Computed values

LC-ωPBE-D3(BJ)/SMD//B3LYP-D4 with no outer waters gives the aqueous conversion of [Cu(C2H2N3)(H2O)4]⁺ (square pyramidal, doublet, ligand bound by 1 ring N) to [Cu(C2H2N3)(H2O)5]⁺ (octahedral, doublet, ligand bound by 1 ring N) (balanced by liquid water; ligand, in any protonation state: 1,2,3-triazole) (remark: not checked against measurements) a standard Gibbs free energy change at 25 °C of 6.5 kJ/mol. ωB97M-V/SMD//B3LYP-D4 with no outer waters predicts that the aqueous conversion of [Ni(HO2)3(H2O)3]⁻ (octahedral, triplet, ligand bound by 3 O, protonated at O ×3) to [Ni(HO2)2(H2O2)(OH)(H2O)2]⁻ (octahedral, triplet, ligand bound by 2 O and 1 OH, protonated at O ×3 and coordinated O) (balanced by liquid water; ligand, in any protonation state: peroxide) (remark: not checked against measurements) has a standard Gibbs free energy change at 25 °C of 2.8 kJ/mol. PBE0-D3(BJ)/SMD//B3LYP-D4 with no outer waters gives the aqueous conversion of [MoO3(C6H4O2)]²⁻ (distorted trigonal bipyramidal, singlet, ligand bound by 2 phenolic O) to [MoO3(C6H4O2)(H2O)]²⁻ (octahedral, singlet, ligand bound by 2 phenolic O) (balanced by liquid water; ligand, in any protonation state: catecholate) (remark: not checked against measurements) a standard Gibbs free energy change at 25 °C of 14.8 kJ/mol. PBE0-D3(BJ)/SMD//B3LYP-D4 with no outer waters predicts that the octahedral-to-trigonal-bipyramidal conversion [TaF(OH)4(H2O)] → [TaF(OH)4] in water (both S = 0) (water gained or lost referenced to the liquid) (remark: not checked against measurements) has a standard Gibbs free energy change at 25 °C of 11.2 kJ/mol.